* interstitial F at the Si-terminated CoSi2(111)/Ti(0001) coincidence interface, solute coverage 1 atom per 0.86 nm², 7:12 coincidence cell, 10.9° rotation, Ti strained -2.2% and -2.2%: DFT-PBEsol (remark: the same calculation in r2SCAN missed its lab check; an idealized interface, with no sites tried inside the Ti; the partner has distorted; the fracture surfaces are metastable; the interface was relaxed in a higher electronic state; the conductor would break within itself first) effect of solute on work of separation, per solute atom, Rice-Wang (positive = cohesion-enhancing, negative = embrittling), CoSi2-side fracture surface carrying the solute 0.05 eV
* arsenic substituted for silicon at the (011) twin boundary in MnP-structured NiSi, Γ = 1/0.66 atoms/nm²: DFT-PBEsol (remark: not checked against measurements) free-surface minus interface segregation energy per solute atom (Rice-Wang, negative = embrittling), with the most stable site on either fracture surface -1.26 eV
* Ge at the Σ13 (431)[-111] symmetric tilt grain boundary in bcc Mo, one solute atom per 1.01 nm²: RPBE (remark: only its sign in r2SCAN was checked against measurements) free-surface minus interface segregation energy per solute atom (Rice-Wang, negative = embrittling), with the most stable site on either fracture surface -1.32 eV
* Mn at the coincidence interface of Cu(111) with Si-terminated 3C-SiC(111), one solute atom per 0.72 nm², matched at 13:9 surface cells, rotated by 13.9°, SiC strained by -1.4% and -1.4%: DFT-PBEsol (remark: the same calculation in r2SCAN missed its lab check; an idealized interface, with no sites tried inside the SiC; the conductor would break within itself first) Rice-Wang ΔW_sep per solute, solute retained on the cleaved Cu surface (< 0 embrittling) 0.42 eV
* molybdenum at the coincidence interface joining Ru(0001) to a graphene bilayer, 0.82 nm² per solute atom, 13:16 coincidence of surface unit cells, 13.9° in-plane rotation, strain in graphene of -1% and -1%: r2SCAN+rVV10 (remark: the same calculation in r2SCAN missed its lab check; an idealized interface, with no sites tried inside the graphene) Rice-Wang ΔW_sep per solute, solute retained on the cleaved Ru surface (< 0 embrittling) 0.04 eV, change in the Griffith work of interfacial separation due to the solute (solute on the Ru fracture surface) 0.01 J/m^2
* N at the coincidence interface between Ru(0001) and β-Si3N4(0001), solute coverage 1 atom per 1.58 nm², 25:3 coincidence cell, 30° rotation, Si3N4 strained 2.6% and 2.6%: RPBE (remark: the same calculation in r2SCAN missed its lab check; an idealized interface, with no sites tried inside the Si3N4; includes a transfer of charge that parted faces wouldn't have) effect of solute on work of separation, per solute atom, Rice-Wang (positive = cohesion-enhancing, negative = embrittling), Si3N4-side fracture surface carrying the solute 1.47 eV
* Al-site S at the commensurate RuAl(110)/3C-SiC(111) heterointerface, Si-terminated on the SiC side, solute coverage 1 atom per 1.64 nm², 13:20 coincidence cell, 16.1° rotation, SiC strained 0.8% and -1.3%: RPBE (remark: the same calculation in r2SCAN missed its lab check; an idealized interface, with no sites tried inside the SiC; includes a transfer of charge that parted faces wouldn't have) effect of solute on work of separation, per solute atom, Rice-Wang (positive = cohesion-enhancing, negative = embrittling), SiC-side fracture surface carrying the solute 0.08 eV
* N at the Σ11 (113)[1-10] symmetric tilt grain boundary of fcc Cu, Γ = 1/0.85 atoms/nm²: DFT-r2SCAN (remark: only its sign was checked against measurements) free-surface minus interface segregation energy per solute atom (Rice-Wang, negative = embrittling), with the most stable site on either fracture surface -0.58 eV, change in work of separation per area, solute in the most favourable surface site on either side of the fracture -0.11 J/m^2
* Si at the coincidence interface of Ir(111) with β-Si3N4(0001), one solute atom per 1.60 nm², matched at 25:3 surface cells, rotated by 30°, Si3N4 strained by 3.2% and 3.2%: DFT-r2SCAN (remark: this method missed its lab check; an idealized interface, with no sites tried inside the Si3N4; includes a transfer of charge that parted faces wouldn't have) effect of solute on work of separation, per solute atom, Rice-Wang (positive = cohesion-enhancing, negative = embrittling), Si3N4-side fracture surface carrying the solute 1.67 eV, areal change in work of separation caused by the solute (negative if embrittling), solute on the Si3N4 fracture surface 0.17 J/m^2
* S substituting for Cu at the coincidence interface of Al-terminated θ-CuAl2(001) with Ti(0001), solute coverage 1 atom per 1.08 nm², 3:15 coincidence cell, 15° rotation, Ti strained 0.1% and -3.6%: DFT-PBEsol (remark: the same calculation in r2SCAN missed its lab check; an idealized interface, with no sites tried inside the Ti; the partner has distorted; the interface was relaxed in a higher electronic state; the conductor would break within itself first) effect of solute on work of separation, per solute atom, Rice-Wang (positive = cohesion-enhancing, negative = embrittling), CuAl2-side fracture surface carrying the solute 0.23 eV
* Cu substituting for Al at the Σ9 (221)[1-10] symmetric tilt grain boundary in CsCl-type RuAl, one solute atom per 0.80 nm²: RPBE (remark: not checked against measurements) free-surface minus interface segregation energy per solute atom (Rice-Wang, negative = embrittling), with the most stable site on either fracture surface -0.36 eV
* interstitial H at the (211) twin boundary in C11b WSi2, one solute atom per 0.85 nm²: RPBE (remark: not checked against measurements) free-surface minus interface segregation energy per solute atom (Rice-Wang, negative = embrittling), with the most stable site on either fracture surface -1.14 eV
* carbon at the coincidence-lattice interface of iridium (111) with the nitrogen-terminated (0001) face of WC-type TaN, solute coverage 1 atom per 1.02 nm², 16:13 coincidence cell, 13.9° rotation, TaN strained 2.7% and 2.7%: DFT-PBEsol (remark: the same calculation in r2SCAN missed its lab check; an idealized interface, with no sites tried inside the TaN; the fracture surfaces are metastable) effect of solute on work of separation, per solute atom, Rice-Wang (positive = cohesion-enhancing, negative = embrittling), TaN-side fracture surface carrying the solute 0.90 eV
* Nb-doped Σ7 (21-30)[0001] symmetric tilt grain boundary of hcp Ru, Γ = 1/0.61 atoms/nm²: DFT-r2SCAN (remark: only its sign was checked against measurements; the host has moments that may be an artifact) free-surface minus interface segregation energy per solute atom (Rice-Wang, negative = embrittling), with the most stable site on either fracture surface 0.33 eV, change in work of separation per area, solute in the most favourable surface site on either side of the fracture 0.09 J/m^2
* P_Cu substitutional defect at the Σ5 (310)[001] symmetric tilt GB in CuAl2 (θ), Γ = 1/0.91 atoms/nm²: RPBE (remark: not checked against measurements) free-surface minus interface segregation energy per solute atom (Rice-Wang, negative = embrittling), with the most stable site on either fracture surface -0.73 eV
* Mn→Al substitution (Mn in place of Al) at the Σ3 (112)[1-10] symmetric tilt GB in CsCl-structure NiAl, Γ = 1/0.80 atoms/nm²: DFT-PBEsol (remark: not checked against measurements) free-surface minus interface segregation energy per solute atom (Rice-Wang, negative = embrittling), with the most stable site on either fracture surface 0.31 eV
* S at the fcc Ag Σ5 (310)[001] symmetric tilt GB, Γ = 1/1.07 atoms/nm²: DFT-PBEsol (remark: only its sign in r2SCAN was checked against measurements) free-surface minus interface segregation energy per solute atom (Rice-Wang, negative = embrittling), with the most stable site on either fracture surface -0.92 eV
* fluorine segregated at the Ir(111)∥TiN(001) coincidence interface, solute coverage 1 atom per 1.02 nm², 16:11 coincidence cell, 4.3° rotation, TiN strained 3.6% and 0.3%: RPBE (remark: the same calculation in r2SCAN missed its lab check; an idealized interface, with no sites tried inside the TiN) effect of solute on work of separation, per solute atom, Rice-Wang (positive = cohesion-enhancing, negative = embrittling), TiN-side fracture surface carrying the solute -3.56 eV
* W substituting for Al at the Σ5 (310)[001] symmetric tilt grain boundary in CsCl-type IrAl, one solute atom per 0.85 nm²: RPBE (remark: not checked against measurements) Rice-Wang strengthening energy per solute atom (positive = strengthening, negative = embrittling), solute left at its as-cleaved site 1.04 eV
* interstitial C at the metastable form of the coincidence interface of NiAl(110) with N-terminated wurtzite AlN(000-1), solute coverage 1 atom per 0.93 nm², 8:11 coincidence cell, 12.4° rotation, AlN strained 3.7% and -2.7%: DFT-r2SCAN (remark: this method missed its lab check; an idealized interface, with no sites tried inside the AlN; the clean interface may be only metastable; the conductor would break within itself first; the fracture surfaces are metastable; includes a transfer of charge that parted faces wouldn't have) effect of solute on work of separation, per solute atom, Rice-Wang (positive = cohesion-enhancing, negative = embrittling), AlN-side fracture surface carrying the solute -2.46 eV, areal change in work of separation caused by the solute (negative if embrittling), solute on the AlN fracture surface -0.42 J/m^2
* Bi segregant at the O-terminated Cu(111)/α-Al2O3(0001) coincidence interface, solute coverage 1 atom per 0.72 nm², 13:4 coincidence cell, 13.9° rotation, Al2O3 strained -4.2% and -4.2%: RPBE (remark: the same calculation in r2SCAN missed its lab check; an idealized interface, with no sites tried inside the Al2O3; the host has moments that may be an artifact; the fracture surfaces are metastable; the conductor would break within itself first; the bare oxygen-rich face may have a lower form) Rice-Wang ΔW_sep per solute, solute retained on the cleaved Cu surface (< 0 embrittling) -0.86 eV
* Rh (fcc) sigma-9 (114)[1-10] symmetric tilt boundary containing Al, Γ = 1/1.23 atoms/nm²: RPBE (remark: only its sign in r2SCAN was checked against measurements; the fracture surfaces are metastable) free-surface minus interface segregation energy per solute atom (Rice-Wang, negative = embrittling), with the most stable site on either fracture surface -0.25 eV
* interfacial N in the Mo(110)/Ti-TiN(111) coincidence interface (Ti-terminated TiN), solute coverage 1 atom per 0.98 nm², 14:13 coincidence cell, 0.8° rotation, TiN strained 0.2% and -2.7%: DFT-r2SCAN (remark: this method missed its lab check; an idealized interface, with no sites tried inside the TiN) Rice-Wang ΔW_sep per solute, solute retained on the cleaved Mo surface (< 0 embrittling) 0.33 eV, change in the Griffith work of interfacial separation due to the solute (solute on the Mo fracture surface) 0.05 J/m^2
* Cl substituting for Co at the coincidence interface of Si-terminated CoSi2(111) with bcc Ta(110), one solute atom per 1.22 nm², matched at 5:8 surface cells, rotated by 24.7°, Ta strained by 0.5% and -1.5%: RPBE (remark: the same calculation in r2SCAN missed its lab check; an idealized interface, with no sites tried inside the Ta; the conductor would break within itself first) Rice-Wang ΔW_sep per solute, solute retained on the cleaved Ta surface (< 0 embrittling) -4.09 eV